Computed values

N12 gives a neutral Sb vacancy in a sheet of MgSb2F8 (33-atom cell, from the pure elements) (remark: doubtful: it includes the strain energy of another functional's geometry) an E_f of 6.54 eV.
MS0 predicts that monoclinic SnGeHf2Br12 (#12) (remark: doubtful) has an effective mass of electrons of 0.64 mₑ.